DFT results

When ScRh2Ga3 (Cmcm) is calculated with r²SCAN, the nearest neighbours (Rh–Ga) is 2.47 Å and the nearest neighbours (Sc–Ga) is 2.90 Å.
We ran r²SCAN+rVV10 on CeNa₄Se₈Y₃ (R3̄m, rhombohedral) and found that its nearest neighbours (Y–Se) is 2.87 Å, its nearest neighbours (Ce–Se) is 2.95 Å and its nearest neighbours (Na–Se) is 2.96 Å.
When Fe₈Ta₃Ti (R3m, rhombohedral) is calculated with r²SCAN, the nearest neighbours (Fe–Fe) is 2.41 Å, the nearest neighbours (Ta–Fe) is 2.83 Å and the nearest neighbours (Ti–Fe) is 2.83 Å.
We ran r²SCAN on La2Co2Sn (Cmmm) and found that its nearest neighbours (Co–Co) is 2.26 Å, its nearest neighbours (Co–Sn) is 2.98 Å and its nearest neighbours (La–Co) is 3.10 Å.
We ran r²SCAN on Al₃GaRu₄ (Pmmm, orthorhombic) and found that its nearest neighbours (Ru–Al) is 2.57 Å and its nearest neighbours (Ru–Ga) is 2.58 Å.
When KLiMn₂O₁₂Si₄ (C2/m, monoclinic) is calculated with r²SCAN+U, the nearest neighbours (Si–O) is 1.59 Å, the nearest neighbours (Mn–O) is 1.86 Å, the nearest neighbours (Li–O) is 2.09 Å and the nearest neighbours (K–O) is 3.04 Å.
When Y3Mg3CuZnAl (P-6) is calculated with r²SCAN, the nearest neighbours (Mg–Cu) is 2.75 Å, the nearest neighbours (Mg–Al) is 2.92 Å, the nearest neighbours (Mg–Zn) is 2.92 Å and the nearest neighbours (Y–Zn) is 3.06 Å.
We ran r²SCAN on LaY4Sc2 (P1) and found that its nearest neighbours (Y–Sc) is 3.11 Å, its nearest neighbours (Y–Y) is 3.41 Å, its nearest neighbours (La–Y) is 3.49 Å and its nearest neighbours (La–Sc) is 3.50 Å.
We ran r²SCAN+rVV10 on K2In3Br8 (C2/m) and found that its nearest neighbours (In–Br) is 2.64 Å and its nearest neighbours (K–Br) is 3.17 Å.
When Cs₂F₁₀H₄Ir (P2₁/c, monoclinic) is calculated with r²SCAN, the nearest neighbours (H–F) is 0.96 Å, the nearest neighbours (Ir–F) is 1.92 Å and the nearest neighbours (Cs–F) is 3.09 Å.
When Cu₄Pd₄Pt (I4/mmm, tetragonal) is calculated with r²SCAN, the nearest neighbours (Pd–Cu) is 2.65 Å and the nearest neighbours (Pd–Pt) is 2.65 Å.
We ran r²SCAN+rVV10 on RbBaAs3 (C2/m) and found that its nearest neighbours (As–As) is 2.48 Å, its nearest neighbours (Ba–As) is 3.24 Å and its nearest neighbours (Rb–As) is 3.42 Å.